triclinic bismuth niobate, H_i by HSE06 => (+/0) donor level above the valence band 3.11 eV, (+/0) donor level below the conduction band 0.73 eV, (0/-) acceptor level above the valence band 3.49 eV, (0/-) acceptor level below the conduction band 0.35 eV
Na2CuH3 in Cmce, Co_Cu by r²SCAN with HSE06 band edges => (2+/+) double donor level above the valence band 0.18 eV, (2+/+) double donor level below the conduction band 3.46 eV, (+/0) donor level above the valence band 1.34 eV, (+/0) donor level below the conduction band 2.31 eV, (0/-) acceptor level above the valence band 2.71 eV, (0/-) acceptor level below the conduction band 0.94 eV